With r2SCAN ΔSCF on r2SCAN+rVV10 geometries, we obtain for a C atom (in C6H20HfLaN3O2; bonded to 3 H and N; one of 5 alike) of the adsorbed product of the step La-O-H* + Hf(NMe2)4 → La-O-Hf(NMe2)3* + HNMe2 (earlier: LaCp3 binds at O-H and loses Cp as CpH, then H2O replaces the grafted group's Cp with OH, releasing CpH (twice)) on (101)-oriented α-cristobalite SiO2 with a single-silanol surface concentration of 4.9 × 10¹⁴ cm⁻² (areal coverage of 0.61 per square nanometer) (remark: not checked against measurements; the product may have lower forms) a core-level C 1s binding-energy shift (relative to C bonded to 3 H and N in gaseous Hf(NMe2)4, a mean over 8 such atoms) of 0.20 eV, an initial-state part of the C 1s shift (relative to C bonded to 3 H and N in gaseous Hf(NMe2)4, a mean over 8 such atoms) of 0.72 eV and a final-state (screening) part of the C 1s shift (relative to C bonded to 3 H and N in gaseous Hf(NMe2)4, a mean over 8 such atoms) of -0.52 eV.

With PBEsol ΔSCF on r2SCAN+rVV10 geometries, we obtain for a C atom (in a molecule with no bond to the surface; bonded to O and Mo; one of 6 alike) of intact adsorbed Mo(CO)6 on am-HfO2 with a surface OH concentration of 6.7 per nm² (areal coverage of 0.84 per square nanometer) (remark: not checked against measurements; one small patch, and a learned potential made the glass; less sure, as electrons probably drifted into a level that the hole pulls down) a core-level C 1s binding-energy shift (relative to C bonded to O and Mo in gaseous hexacarbonylmolybdenum) of -0.92 eV.